Ga3AlP2Sb2 [Amm2], neutral Ga vacancy (site 1 of 2), 32-atom cell; r²SCAN; avg. 1NN radial relaxation around the defect (+ outward, − inward): -0.241 angstrom; displacement d_max of the most displaced host atom: 0.504 angstrom
SnMoSe4 [Cm], neutral Mo vacancy, 36-atom cell; r2SCAN+rVV10; avg. 1NN radial relaxation around the defect (+ outward, − inward): -0.023 angstrom; displacement d_max of the most displaced host atom: 1.528 angstrom
La5LuO9 [P3m1], neutral oxygen-site vacancy (site 1 of 9), 45-atom host supercell; PBEsol; avg. 1NN radial relaxation around the defect (+ outward, − inward): 0.117 angstrom; displacement d_max of the most displaced host atom: 0.140 angstrom
Cd4Zn2S3Se3 [Cm], neutral selenium-site vacancy (site 1 of 3), 36-atom host supercell; r²SCAN; avg. 1NN radial relaxation around the defect (+ outward, − inward): -0.348 angstrom; displacement d_max of the most displaced host atom: 0.682 angstrom
Ta2InSe2S2 [Cm], neutral selenium-site vacancy, 35-atom host supercell; r²SCAN; avg. 1NN radial relaxation around the defect (+ outward, − inward): -0.055 angstrom; displacement d_max of the most displaced host atom: 0.315 angstrom
MgAl10O16 [R3m], neutral magnesium-on-aluminum antisite defect (site 3 of 6), 27-atom host supercell; r²SCAN; avg. 1NN radial relaxation around the defect (+ outward, − inward): 0.103 angstrom; displacement d_max of the most displaced host atom: 0.153 angstrom
SrSi2 [R-3m], neutral strontium-site vacancy, 24-atom host supercell; r²SCAN; avg. 1NN radial relaxation around the defect (+ outward, − inward): -0.022 angstrom; displacement d_max of the most displaced host atom: 0.119 angstrom
In2Ga2P3As [P1], neutral In-on-Ga antisite (site 4 of 4), 32-atom cell; r²SCAN; avg. 1NN radial relaxation around the defect (+ outward, − inward): 0.120 angstrom; displacement d_max of the most displaced host atom: 0.123 angstrom
GaBP2 [Pm], neutral gallium-on-boron antisite defect (site 1 of 3), 24-atom host supercell; r²SCAN; avg. 1NN radial relaxation around the defect (+ outward, − inward): 0.193 angstrom; displacement d_max of the most displaced host atom: 0.236 angstrom
CaCu3S3 [R-3], neutral sulfur-site vacancy, 28-atom host supercell; r²SCAN; avg. 1NN radial relaxation around the defect (+ outward, − inward): 0.622 angstrom; displacement d_max of the most displaced host atom: 0.729 angstrom
SrRuZnP [P4/nmm], neutral ruthenium-site vacancy, 32-atom host supercell; r²SCAN; avg. 1NN radial relaxation around the defect (+ outward, − inward): -0.004 angstrom; displacement d_max of the most displaced host atom: 0.078 angstrom
SrIr2GaSn [P4/nmm], neutral iridium-site vacancy (4-fold site), 30-atom host supercell; r²SCAN; avg. 1NN radial relaxation around the defect (+ outward, − inward): -0.179 angstrom; displacement d_max of the most displaced host atom: 0.199 angstrom